When CrIr6Ru in P4/mmm, No. 123 is calculated with r²SCAN, the magnetic moment per atom is 0.0 μ_B/atom.
We ran r2SCAN+U on Ca2MnO6Pu in R-3, No. 148 and found that its shortest Mn–O distance is 1.93 Å, its shortest Pu–O distance is 2.18 Å and its shortest Ca–O distance is 2.34 Å.
When FrHfKO3 in Cmcm, No. 63 is calculated with r²SCAN, the francium electric field gradient (Vzz) is 27.6 ×10²¹ V/m², the EFG asymmetry parameter η at the Fr site is 0.45, the potassium electric field gradient (Vzz) is -2.18 ×10²¹ V/m², the EFG asymmetry parameter η at the K site is 0.44, the magnitude of the K quadrupole coupling constant is 3.18 MHz and the max. NQR freq. (K) is 1.64 MHz.
We ran r²SCAN on Mn7Co in Im-3m and found that its compression modulus is 89 GPa.